Calculations on ZnGdTlSe<sub>3</sub> (Cmcm) with r²SCAN+rVV10 shifted to the HSE06 gap yield a theoretical absorption edge offset above E<sub>g</sub> of 0.11 eV, a direct-transition absorption onset at α = 10 × 10⁴ cm⁻¹ of 3.36 eV, a direct-transition absorption coefficient α(589 nm) of 0.00 per μm and a maximum theoretical PV efficiency for a 0.5-micrometer-thick absorber (direct absorption only) of 6.5 %. Calculations on WTiPbO<sub>6</sub> (P-31c) with DFT (r2SCAN) yield an electron effective mass in the ab plane of 1.6 m_e and an electron m* (∥ c) of 1.3 m_e.